PBEsol predicts that a (010)-oriented slab of MoPt5 (thickness ≈ 12 Å) has a density of states within about 0.2 eV of the Fermi energy of 1.256 states/eV per atom.

HISS predicts that the (10-10) face of trigonal Nb4V2Mo3 [P-3m1] (11.6 Å thick) has a calculated band-gap energy of 0.0 eV.

HSE06 gives a neutral Ni-on-S antisite defect (NiS) (4-fold site) in cubic Ni4AuS8 [F-43m] (26-atom simulation cell) a density of states within about 0.4 eV of the Fermi energy of 0.332 states/eV per atom.

r2SCAN+D3(BJ) gives the (10-10) face of hexagonal Hf5In [P-62m] (18.8 Å thick) a density of states within about 0.2 eV of the Fermi energy of 0.847 states/eV per atom.

PET-OMat-S (machine-learned potential) gives monoclinic ordered Cu2Al0.5In0.5S3 [Cm] a formation energy from the elements of -0.5 eV/atom.

PBEsol gives a neutral Ag vacancy defect (VAg) (16-fold site) in cubic CaAg5 [F-43m] (Ca-rich environment, 24 atoms per supercell) (remark: doubtful: a label or description may not fit the structure that was computed) a formation energy of 0.7 eV.

r2SCAN+D3(BJ)-ATM gives a neutral interstitial Li atom (Li_i) in trigonal ordered AlAs0.75Sb0.25 [P3m1] (vs. pure elements, 64 atoms/cell) a formation energy of 0.6 eV.

r2SCAN+SOC gives substitutional Cd on the Mg site (CdMg) in tetragonal MgLa2CBi [P4/mmm] (substituted fraction x = 1/6) a density of states within about 0.4 eV of the Fermi energy of 0.426 states/eV per atom.